Relaxed structures from a DFT study of Ga on Si's site near the interface of SiO2 on the polar faces of GaN

They can include metastable forms and reference structures, such as a clean host or a free molecule. Learned potentials proposed many of the starting structures, and made any amorphous part.

A periodic cell (Ga159H12N150O146Si65, net moment 1 μB), relaxed in HSE06:
532
Lattice="11.0371 11.4701 0 -11.9201 11.4701 0 0.483 -0.349 25.1699" pbc="T T T"
N -9.176 8.856 0.442
N -3.001 7.204 0.494
N -3.467 18.692 0.505
N -6.885 11.119 0.606
N -2.093 4.187 0.729
N -6.062 8.016 0.681
N 4.603 11.12 0.7
N -2.525 15.652 0.683
N 2.784 17.21 0.728
N -0.319 17.953 0.724
N 3.235 5.718 0.777
N 0.133 6.467 0.759
N 5.416 8.017 0.753
N -0.727 9.559 0.821
N -3.753 10.348 0.844
N 1.492 11.902 0.829
N 0.588 14.931 0.829
N -5.665 16.357 0.761
N 5.814 16.362 0.754
N -1.213 21.041 0.835
N -1.17 1.195 0.926
N 1.018 3.467 0.879
N 7.718 10.36 0.886
N -10.034 11.934 0.864
N -1.564 12.646 0.87
N -4.704 13.394 0.889
N 6.761 13.41 0.926
N -7.793 14.18 0.976
N 3.679 14.183 1.008
N 2.367 8.784 1.076
Ga -7.4 9.351 1.215
Ga -3.458 5.446 1.272
Ga -1.204 7.735 1.264
Ga -4.267 8.54 1.31
Ga -10.45 10.092 1.327
Ga -3.891 16.903 1.256
Ga 1.442 18.538 1.271
Ga -1.662 19.21 1.256
Ga -0.355 4.733 1.389
Ga 5.012 6.198 1.423
Ga 1.861 6.959 1.422
Ga 7.215 8.551 1.361
Ga 4.166 9.375 1.397
Ga 1.029 10.111 1.387
Ga -5.155 11.581 1.378
Ga 6.33 11.606 1.43
Ga -8.2 12.347 1.362
Ga 3.286 12.349 1.429
Ga -2.909 13.888 1.404
Ga 2.335 15.467 1.446
Ga -0.784 16.202 1.353
Ga 4.561 17.682 1.372
Ga 0.56 1.704 1.517
Ga -2.501 2.442 1.463
Ga 2.778 3.967 1.464
Ga -2.006 10.88 1.462
Ga 9.457 10.895 1.51
Ga 0.167 13.151 1.461
Ga -6.021 14.651 1.528
Ga 5.444 14.67 1.536
N -7.384 9.319 3.216
N -1.665 19.247 3.245
N -0.33 4.72 3.347
N -3.415 5.501 3.264
N -6.49 6.262 3.313
N -1.22 7.777 3.26
N -4.284 8.535 3.269
N 7.2 8.535 3.309
N 1.016 10.084 3.349
N -5.165 11.591 3.338
N -8.239 12.357 3.34
N -0.766 16.192 3.309
N -3.851 16.966 3.25
N 1.459 18.522 3.251
N 0.582 21.541 3.286
N 0.585 1.678 3.435
N -2.522 2.442 3.411
N 2.777 3.967 3.394
N 4.994 6.254 3.354
N 1.896 7.01 3.372
N 4.133 9.325 3.356
N -2.054 10.844 3.395
N 9.423 10.848 3.433
N 6.321 11.6 3.386
N 3.242 12.361 3.388
N 0.157 13.147 3.394
N -2.954 13.902 3.363
N -6.041 14.658 3.441
N 2.328 15.454 3.377
N 5.431 14.67 3.452
Ga -2.97 7.266 3.94
Ga -6.059 8.054 3.917
Ga -9.126 8.819 3.931
Ga -2.536 15.704 3.949
Ga 2.778 17.248 3.948
Ga -0.317 17.992 3.899
Ga -3.401 18.726 3.946
Ga -1.187 1.172 4.04
Ga 1.004 3.472 4.016
Ga -2.104 4.244 3.978
Ga -5.16 5.007 3.984
Ga 3.234 5.747 4.007
Ga 0.102 6.513 3.957
Ga 5.441 8.036 3.989
Ga 2.351 8.815 3.975
Ga -0.743 9.543 3.968
Ga -3.836 10.315 3.955
Ga 7.645 10.318 3.994
Ga -6.929 11.077 3.958
Ga 4.563 11.099 4.028
Ga -10.006 11.846 3.973
Ga 1.469 11.857 4.003
Ga -1.618 12.637 4.003
Ga -4.714 13.366 3.999
Ga 6.755 13.383 4.03
Ga -7.824 14.14 4.013
Ga 3.647 14.163 4.018
Ga 0.561 14.941 3.989
Ga -5.588 16.46 3.991
Ga -1.173 21.01 3.953
N 1.001 3.461 5.945
N -2.106 4.247 5.927
N -5.172 5.008 5.93
N 3.24 5.753 5.939
N 0.121 6.518 5.917
N -2.973 7.278 5.903
N 5.438 8.04 5.944
N -6.051 8.052 5.89
N -9.125 8.829 5.892
N 2.353 8.827 5.931
N -0.734 9.555 5.917
N -3.839 10.322 5.913
N 7.641 10.32 5.946
N -6.929 11.087 5.921
N -10.023 11.849 5.924
N 1.454 11.855 5.946
N -4.738 13.382 5.936
N 0.556 14.93 5.92
N -2.545 15.711 5.902
N -5.607 16.466 5.935
N 2.789 17.237 5.892
N -0.311 17.99 5.872
N -3.408 18.742 5.907
N -1.168 21.024 5.904
N 4.553 11.096 5.974
N -1.628 12.631 5.954
N 9.848 12.633 5.983
N 6.737 13.39 5.963
N -7.836 14.158 5.961
N 3.638 14.169 5.965
Ga 1.909 7.033 6.525
Ga -2.066 10.822 6.542
Ga -2.974 13.919 6.527
Ga 8.503 13.925 6.547
Ga -0.771 16.2 6.523
Ga 1.466 18.509 6.501
Ga -1.643 19.258 6.538
Ga 0.599 1.67 6.576
Ga 2.755 3.983 6.576
Ga -0.331 4.726 6.552
Ga -3.424 5.512 6.596
Ga 4.996 6.26 6.601
Ga -1.214 7.791 6.554
Ga -4.29 8.549 6.564
Ga 7.201 8.543 6.59
Ga -7.364 9.309 6.569
Ga 4.117 9.308 6.598
Ga 1.013 10.08 6.59
Ga 9.423 10.817 6.553
Ga -5.159 11.596 6.558
Ga 6.326 11.602 6.588
Ga -8.265 12.358 6.557
Ga 3.21 12.37 6.573
Ga 0.15 13.146 6.57
Ga -6.053 14.68 6.557
Ga 5.42 14.694 6.559
Ga 2.306 15.471 6.551
Ga -3.858 16.972 6.593
Ga 4.543 17.746 6.568
Ga 0.578 21.549 6.576
N 1.93 7.042 8.45
N 1.485 18.516 8.429
N 0.61 1.666 8.53
N 2.718 4.004 8.511
N -0.337 4.711 8.491
N -1.218 7.796 8.501
N -4.283 8.557 8.529
N 7.204 8.553 8.548
N -7.352 9.312 8.544
N -2.048 10.811 8.49
N 9.441 10.808 8.499
N -5.155 11.605 8.514
N 6.329 11.608 8.537
N -8.277 12.367 8.506
N 3.199 12.372 8.516
N 0.162 13.14 8.523
N -2.997 13.921 8.455
N 8.484 13.926 8.471
N -6.073 14.696 8.503
N 5.403 14.703 8.503
N 2.27 15.486 8.488
N -0.781 16.184 8.466
N 4.545 17.744 8.53
N -1.655 19.266 8.491
N -3.446 5.51 8.558
N 4.994 6.266 8.555
N 4.13 9.312 8.567
N 1.014 10.09 8.562
N -3.886 16.974 8.555
N 0.576 21.56 8.551
Ga 0.159 6.519 9.008
Ga -1.654 12.641 9.011
Ga 9.83 12.642 9.016
Ga 3.604 14.204 9.046
Ga -0.282 17.987 8.997
Ga -2.107 4.223 9.135
Ga -6.931 11.129 9.115
Ga 4.547 11.133 9.124
Ga -4.754 13.413 9.122
Ga 6.725 13.422 9.125
Ga -7.867 14.193 9.062
Ga -2.547 15.686 9.124
Ga 1.892 20.264 9.139
Ga 0.976 3.456 9.199
Ga 3.216 5.768 9.186
Ga -2.971 7.285 9.199
Ga -6.018 8.025 9.201
Ga 5.465 8.023 9.216
Ga 2.334 8.793 9.15
Ga -0.737 9.544 9.206
Ga -3.807 10.339 9.161
Ga 7.681 10.339 9.167
Ga -10.011 11.862 9.23
Ga 1.462 11.866 9.226
Ga 0.532 14.931 9.18
Ga -5.652 16.449 9.248
Ga 5.821 16.46 9.235
Ga 2.772 17.244 9.171
Ga -3.403 18.747 9.198
Ga -1.169 21.01 9.209
N 0.222 6.526 10.871
N -1.691 12.655 10.885
N 9.792 12.658 10.89
N -7.934 14.228 10.942
N 3.535 14.239 10.922
N -0.222 17.99 10.861
N -2.125 4.213 11.073
N 3.227 5.766 11.105
N 2.377 8.803 11.097
N -3.742 10.37 11.108
N 7.747 10.37 11.108
N -6.947 11.15 11.093
N 4.531 11.159 11.101
N -4.797 13.425 11.068
N 6.682 13.436 11.067
N -2.567 15.674 11.061
N 2.781 17.24 11.095
N 1.93 20.274 11.088
N 0.893 3.432 11.219
N -2.974 7.276 11.171
N -5.998 8.052 11.22
N 5.484 8.056 11.229
N -0.698 9.49 11.234
N 0.449 14.902 11.2
N 5.77 16.437 11.245
N -3.408 18.735 11.17
N -1.129 20.957 11.249
N -9.992 11.877 11.283
N 1.482 11.88 11.281
N -5.707 16.427 11.261
Ga -7.351 9.342 11.462
Ga 4.13 9.349 11.472
Ga -0.378 4.852 11.609
Ga -0.821 16.315 11.598
Ga 0.433 1.575 11.706
Ga -1.135 7.602 11.665
Ga -1.946 10.91 11.671
Ga 9.541 10.912 11.67
Ga -5.126 11.63 11.687
Ga 6.36 11.637 11.672
Ga -8.173 12.516 11.725
Ga 3.3 12.528 11.708
Ga -0.013 13.047 11.69
Ga -3.002 13.884 11.655
Ga 8.478 13.89 11.654
Ga -6.202 14.587 11.715
Ga 5.271 14.603 11.692
Ga -1.573 19.066 11.665
Ga 2.717 3.999 11.786
Ga -3.465 5.458 11.765
Ga 1.894 7.001 11.786
Ga 2.269 15.472 11.775
Ga -3.902 16.918 11.766
Ga 1.449 18.472 11.775
Ga -4.213 8.622 11.878
Ga 7.275 8.619 11.867
Ga 1.083 10.034 11.901
Ga 0.655 21.506 11.922
Ga 4.907 6.275 11.966
Ga 4.464 17.742 11.959
O -0.869 6.074 13.048
O -1.3 17.517 13.049
O -0.982 11.8 13.175
O 10.528 11.823 13.174
O -7.036 13.508 13.188
O 4.429 13.58 13.163
H 2.741 3.934 13.314
H 1.678 6.915 13.298
H 2.27 15.404 13.305
H 1.22 18.416 13.287
O -5.301 11.297 13.422
O 6.214 11.298 13.405
O -2.991 13.463 13.416
O 8.494 13.464 13.413
O -3.309 5.335 13.556
O 1.391 9.716 13.644
O -3.736 16.766 13.555
O -4.089 8.946 13.67
O 7.429 8.937 13.654
O -10.009 9.78 13.67
O 4.745 6.436 13.787
O 4.32 17.853 13.785
Si -1.889 5.605 14.236
Si -2.115 12.399 14.241
Si 9.382 12.41 14.234
Si -2.318 17.043 14.238
Si -4.428 10.361 14.387
Si 7.09 10.354 14.361
O -3.011 11.133 14.73
O 8.51 11.119 14.704
O 3.545 10.611 14.781
Si -6.971 13.885 14.79
Si 4.507 13.954 14.759
O -1.338 4.266 14.923
Si 2.337 9.506 14.91
O -5.891 15.111 14.859
O 5.596 15.166 14.855
O -1.768 15.716 14.947
O 2.698 19.548 14.918
O 3.068 8.067 14.978
Si -9.106 9.497 14.957
O -7.948 10.643 14.99
Si 3.882 6.681 15.13
Si 3.455 18.136 15.12
O 2.808 5.46 15.32
O -1.877 6.839 15.282
O -8.432 14.353 15.292
O 3.063 14.402 15.327
O 2.334 16.954 15.303
O -2.316 18.277 15.282
O -0.921 1.695 15.457
O -1.361 13.147 15.457
O 0.967 3.492 15.633
O 6.09 10.239 15.644
O 5.015 12.685 15.588
O -5.395 10.239 15.695
O -6.493 12.67 15.727
O 0.527 14.944 15.693
Si 4.726 11.105 15.79
Si -0.598 3.223 15.902
Si 2.479 3.99 15.9
Si -1.044 14.666 15.93
Si 2.028 15.494 15.928
O -4.149 5.884 16.025
Si -6.746 11.086 15.985
O -4.6 17.323 16.009
Si -5.181 15.795 16.148
Si 6.316 15.822 16.152
O 1.491 9.705 16.259
O 1.086 21.033 16.318
Si -2.986 6.969 16.436
Si -3.443 18.411 16.419
O -6.748 6.759 16.548
O 4.742 6.783 16.539
O 8.161 8.522 16.619
O -3.31 8.543 16.664
O -4.044 14.791 16.687
O 7.459 14.812 16.671
O -1.064 10 16.767
O -1.43 21.305 16.817
O 4.146 10.936 17.273
O -6.337 15.908 17.28
O 5.171 15.909 17.298
O -1.131 3.399 17.436
Si 0.387 9.604 17.408
Si 9.008 9.644 17.441
O 2.61 4.028 17.487
Si -2.502 9.711 17.462
O -7.224 10.835 17.507
O -1.604 14.818 17.46
O 2.156 15.602 17.511
Si 0.025 21.045 17.504
O 8.132 10.99 17.595
O -3.471 10.984 17.686
Si 5.207 5.917 17.849
O -2.408 6.473 17.859
Si 4.788 17.386 17.864
O -2.875 17.944 17.857
Si -2.658 3.234 18.008
O 0.269 8.073 17.984
Si -3.136 14.684 18.032
O 0.053 19.624 18.299
O -10.632 10.78 18.534
O 0.814 10.685 18.553
O -4.919 6.418 18.695
O 6.531 6.408 18.691
Si 4.421 11.43 18.774
O -3.397 13.305 18.807
O 8.174 13.301 18.757
Si 2.66 4.834 18.866
O 3.982 5.778 18.888
O 5.97 11.839 18.918
Si 7.562 11.817 18.878
Si 2.255 16.327 18.931
O 3.59 17.254 18.937
O 1.341 5.763 19.039
Si -3.381 5.966 19.05
O 9.337 9.206 18.97
O -2.068 9.289 18.972
Si -7.075 11.315 19.044
Si -3.952 11.806 19.009
Si -3.849 17.438 19.05
O -3.141 4.361 19.075
O 3.567 12.764 19.108
O -3.602 15.835 19.081
O -5.535 11.756 19.231
O 0.973 17.271 19.219
Si 0.852 7.291 19.288
O -7.974 12.648 19.283
O 2.181 8.143 19.591
Si 0.5 18.768 19.602
O 4.022 10.149 19.667
O 2.788 3.657 19.951
O -7.521 10.07 20.012
O 2.351 15.105 19.963
Si 0.782 11.224 20.091
Si -10.795 11.315 20.06
O 8.07 11.091 20.244
Si 2.712 13.56 20.236
O 1.588 1.379 20.278
Si 9.352 10.115 20.316
O -3.301 11.131 20.335
O 1.3 12.742 20.304
Si -8.867 13.573 20.28
O 1.779 19.51 20.252
O -2.896 6.618 20.433
Si -2.035 10.136 20.357
O -3.381 18.093 20.439
O -0.273 7.215 20.488
Si 2.933 9.275 20.464
O 10.621 11.101 20.473
O -0.744 11.077 20.584
O -0.753 18.632 20.646
Si -8.666 9.377 20.941
O 1.748 10.279 20.98
O -9.876 10.442 21.056
Si -1.71 7.379 21.235
Si -2.226 18.853 21.276
O -2.053 8.948 21.435
O -2.546 20.436 21.438
O 3.628 13.666 21.559
O 3.569 8.508 21.696
O -8.04 13.67 21.665
O -6.57 11.558 22.347
O 4.875 11.525 22.402
O -8.263 8.946 22.462
O -1.816 6.766 22.762
Si -7.15 12.973 22.8
Si 4.427 13.008 22.787
O -2.35 18.259 22.805
Ga 2.604 8.438 23.172
O -5.779 8.962 23.408
O 4.988 4.733 23.508
O 1.058 7.634 23.486
O 5.616 8.982 23.481
O 5.676 13.759 23.51
O 4.483 15.948 23.524
O -0.889 16.129 23.518
O 0.682 19.12 23.521
O -1.719 2.251 23.642
O -0.397 4.591 23.584
O 2.341 5.034 23.613
O -4.516 6.552 23.639
O 0.77 12.142 23.587
O -1.948 13.691 23.596
O -5.999 13.809 23.574
O -3.558 15.793 23.621
O 1.89 16.505 23.581
O -3.081 4.488 23.68
O 6.918 6.6 23.704
O 1.093 1.177 23.76
O -3.197 8.603 23.833
O 8.24 8.674 23.845
O -1.59 10.598 23.829
Ga -5.892 10.704 23.772
O 9.852 10.673 23.847
O -4.143 11.207 23.818
O 3.829 18.384 23.809
Si 1.846 20.173 23.788
Ga 0.768 5.919 23.94
Si -2.943 7.014 23.905
O -9.849 10.196 23.893
Ga 5.511 10.719 23.863
O 7.271 11.233 23.893
O 3.26 12.713 23.946
Ga 0.333 17.375 23.933
Si -3.44 18.57 23.95
O 4.105 7.068 23.964
O 2.614 10.081 23.964
O -8.255 12.503 23.951
Si -2.097 15.221 24.025
Ga -5.328 15.519 23.974
Ga 6.182 15.506 23.962
Ga -0.653 0.904 24.121
Si -1.674 3.786 24.078
Si -5.741 7.559 24.08
Ga -0.961 12.271 24.061
Si 3.339 16.855 24.102
Si 3.752 5.44 24.166
Si 5.685 7.596 24.168
Si -3.052 10.137 24.242
Si 2.115 11.586 24.219
Si 8.394 10.196 24.286
Si -9.632 11.743 24.278
H 1.508 3.074 25.026
H -0.27 9.287 24.97
H -4.257 13.007 25.036
H 1.119 14.574 24.978
H -0.785 20.816 24.991
H 7.213 13.015 25.071
H -7.223 13.849 25.131
H 4.187 13.813 25.161
